{"compound": "the gas-phase dissociative ionization e⁻ + MeN=CH2 → CH2NCH2⁺ + H + 2 e⁻", "system": "parent molecule: N-methylmethanimine", "method": "CCSD(T)//ωB97X-D3(BJ)", "0 K thermochemical threshold energy [eV]": 10.58}
{"compound": "gas-phase dissociative ionization e⁻ + Si(allyl)Cl3 → SiCl3⁺ + allyl + 2 e⁻", "method": "ωB97M-V//ωB97X-D3(BJ)", "remark": "not checked against measurements", "0 K thermochemical threshold energy [eV]": 11.12}
{"compound": "gas-phase dissociative electron attachment e⁻ + TaCl(NMe2) → Ta(NMe2)⁻ + Cl", "method": "ωB97M-V//ωB97X-D3(BJ)", "remark": "not checked against measurements; a ground state's spin is unsure; spin-contaminated", "0 K thermochemical threshold energy [eV]": 4.90}
{"compound": "dissociative electron ionisation of an isolated VO₂(OH) molecule into VO(OH)⁺, atomic oxygen and 2 outgoing electrons", "method": "r2SCAN-D4//ωB97X-D3(BJ)", "remark": "not checked against measurements; an electronic state is unsure", "0 K thermochemical threshold energy [eV]": 14.03}
{"compound": "dissociative electron capture by TiO to give Ti + O⁻ in the gas phase", "method": "PBE0-D3(BJ)//ωB97X-D3(BJ)", "remark": "not checked against measurements; a ground state's spin is unsure", "0 K thermochemical threshold energy [eV]": 5.55}
{"compound": "the gas-phase dissociative electron attachment e⁻ + RhHCl2 → RhHCl⁻ + Cl", "method": "r2SCAN-D4//ωB97X-D3(BJ)", "remark": "not checked against measurements; a ground state's spin is unsure", "0 K thermochemical threshold energy [eV]": 1.22}
{"compound": "polar dissociation of an isolated Si(CF₃)Cl₃ molecule to Si(CF₃)Cl₂⁺ and Cl⁻ by electron impact", "method": "PBE0-D3(BJ)//ωB97X-D3(BJ)", "remark": "not checked against measurements", "0 K thermochemical threshold energy [eV]": 9.37}
{"compound": "the gas-phase ion-pair formation e⁻ + ZnMe(OiPr) → ZnMe⁻ + OiPr⁺ (rearranged) + e⁻", "method": "r2SCAN-D4//ωB97X-D3(BJ)", "remark": "not checked against measurements", "0 K thermochemical threshold energy [eV]": 8.61}
{"compound": "gas-phase dissociative ionization e⁻ + SiH3CH2SiH2Me → SiH2Me⁺ + CH2SiH3 + 2 e⁻", "system": "parent molecule: 1,3-disilabutane", "method": "B2GP-PLYP-D3(BJ)//ωB97X-D3(BJ)", "remark": "not checked against measurements", "0 K thermochemical threshold energy [eV]": 11.01}
{"compound": "gas-phase DEA pathway from Hf(NH₂)₃ to the fragment anion NH₂⁻ and its neutral counterpart Hf(NH₂)₂", "method": "r2SCAN-D4//ωB97X-D3(BJ)", "remark": "not checked against measurements; the spin-orbit correction may lower a closed shell slightly too much", "0 K thermochemical threshold energy [eV]": 4.13}
{"compound": "gas-phase dissociative ionization e⁻ + Mo(EtCp)(CO)2(NO) → Mo(EtCp)(CO)2 + NO⁺ + 2 e⁻", "method": "ωB97M-V//ωB97X-D3(BJ)", "remark": "not checked against measurements; far from the other functionals", "0 K thermochemical threshold energy [eV]": 12.44}
{"compound": "the gas-phase dissociative electron attachment e⁻ + HfEtCl2 → HfEtCl + Cl⁻", "method": "CCSD(T)//ωB97X-D3(BJ)", "remark": "not checked against measurements; the spin-orbit correction may lower a closed shell slightly too much", "0 K thermochemical threshold energy [eV]": 1.53}
{"compound": "gas-phase negative ion formation via e⁻ + WS₂ → WS⁻ + S", "method": "B2GP-PLYP-D3(BJ)//ωB97X-D3(BJ)", "remark": "not checked against measurements; a ground state's spin is unsure; spin-contaminated", "0 K thermochemical threshold energy [eV]": 3.96}
{"compound": "polar dissociation of an isolated SnF₄(CO) molecule to SnF₃(CO)⁺ and F⁻ by electron impact", "method": "PBE0-D3(BJ)//ωB97X-D3(BJ)", "remark": "not checked against measurements", "0 K thermochemical threshold energy [eV]": 10.10}
{"compound": "dissociative electron ionisation of an isolated NbCl₂ molecule into NbCl⁺, atomic chlorine and 2 outgoing electrons", "method": "ωB97M-V//ωB97X-D3(BJ)", "remark": "not checked against measurements", "0 K thermochemical threshold energy [eV]": 12.17}
{"compound": "dissociative electron ionisation of an isolated GaCl(OH) molecule into Ga(OH)⁺, atomic chlorine and 2 outgoing electrons", "method": "PBE0-D3(BJ)//ωB97X-D3(BJ)", "remark": "not checked against measurements", "0 K thermochemical threshold energy [eV]": 11.72}
{"compound": "gas-phase dissociative ionization e⁻ + Mo(CO)4(PMe3) → Mo(CO)4 + PMe3⁺ + 2 e⁻", "method": "B2GP-PLYP-D3(BJ)//ωB97X-D3(BJ)", "remark": "not checked against measurements", "0 K thermochemical threshold energy [eV]": 9.79}
{"compound": "gas-phase dissociative electron attachment e⁻ + SiMe2Cl → SiMe2 + Cl⁻", "method": "PBE0-D3(BJ)//ωB97X-D3(BJ)", "remark": "not checked against measurements", "0 K thermochemical threshold energy [eV]": 0.45}
{"compound": "gas-phase ion-pair formation e⁻ + InMe2(NHMe) → InMe(NHMe)⁺ + CH3⁻ + e⁻", "method": "r2SCAN-D4//ωB97X-D3(BJ)", "remark": "not checked against measurements", "0 K thermochemical threshold energy [eV]": 8.79}
{"compound": "the gas-phase dissociative ionization e⁻ + Si(NH2)(NMe2) → Si(NMe2) + NH2⁺ + 2 e⁻", "method": "CCSD(T)//ωB97X-D3(BJ)", "remark": "not checked against measurements", "0 K thermochemical threshold energy [eV]": 15.31}
{"compound": "polar dissociation of an isolated CF₃CH₂OCF₂CHF₂ molecule to CHF₂CF₂OCHCF₃⁺ and H⁻ by electron impact", "system": "parent molecule: 1,1,2,2-tetrafluoroethyl 2,2,2-trifluoroethyl ether", "method": "B2GP-PLYP-D3(BJ)//ωB97X-D3(BJ)", "remark": "not checked against measurements", "0 K thermochemical threshold energy [eV]": 12.04}
{"compound": "the gas-phase dissociative electron attachment e⁻ + WFCl5 → WFCl4⁻ + Cl", "method": "PBE0-D3(BJ)//ωB97X-D3(BJ)", "remark": "not checked against measurements", "0 K thermochemical threshold energy [eV]": -0.84}
{"compound": "gas-phase dissociative electron attachment e⁻ + HfH(NMe2) → HfH⁻ + NMe2", "method": "ωB97M-V//ωB97X-D3(BJ)", "remark": "not checked against measurements; the spin-orbit correction may lower a closed shell slightly too much", "0 K thermochemical threshold energy [eV]": 3.80}
{"compound": "gas-phase ion-pair formation e⁻ + Si(OH)3(OEt) → Si(OH)2(OEt)⁺ + OH⁻ + e⁻", "method": "B2GP-PLYP-D3(BJ)//ωB97X-D3(BJ)", "remark": "not checked against measurements", "0 K thermochemical threshold energy [eV]": 10.39}
{"compound": "gas-phase dissociative ionization e⁻ + SnMe2F2 → SnMeF2 + CH3⁺ + 2 e⁻", "method": "PBE0-D3(BJ)//ωB97X-D3(BJ)", "remark": "not checked against measurements", "0 K thermochemical threshold energy [eV]": 12.84}
{"compound": "dissociative electron attachment to gas-phase IrF(CO) yielding F⁻ and Ir(CO)", "method": "PBE0-D3(BJ)//ωB97X-D3(BJ)", "remark": "not checked against measurements", "0 K thermochemical threshold energy [eV]": 0.96}
{"compound": "the gas-phase dissociative electron attachment e⁻ + TeH(NCO) → Te(NCO) + H⁻", "method": "ωB97M-V//ωB97X-D3(BJ)", "remark": "not checked against measurements", "0 K thermochemical threshold energy [eV]": 1.77}
{"compound": "gas-phase reaction e + AlClBr₂ → AlClBr + Br⁺ + 2e", "method": "r2SCAN-D4//ωB97X-D3(BJ)", "remark": "not checked against measurements", "0 K thermochemical threshold energy [eV]": 15.97}
{"compound": "electron-impact cracking of AlF(OH) gas to AlF⁺ + OH + 2e⁻", "method": "CCSD(T)//ωB97X-D3(BJ)", "remark": "not checked against measurements", "0 K thermochemical threshold energy [eV]": 12.96}
{"compound": "gas-phase dissociative ionization e⁻ + SnCl(OEt) → Sn(OEt) + Cl⁺ + 2 e⁻", "method": "PBE0-D3(BJ)//ωB97X-D3(BJ)", "remark": "not checked against measurements", "0 K thermochemical threshold energy [eV]": 17.14}
{"compound": "the gas-phase dissociative ionization e⁻ + InMe(OtBu) → InMe⁺ + OtBu + 2 e⁻", "method": "PBE0-D3(BJ)//ωB97X-D3(BJ)", "remark": "not checked against measurements", "0 K thermochemical threshold energy [eV]": 9.19}
{"compound": "capture of a free electron by vapor-phase RuH(PF₃) with dissociation to RuH⁻ + PF₃", "method": "B2GP-PLYP-D3(BJ)//ωB97X-D3(BJ)", "remark": "not checked against measurements", "0 K thermochemical threshold energy [eV]": 1.73}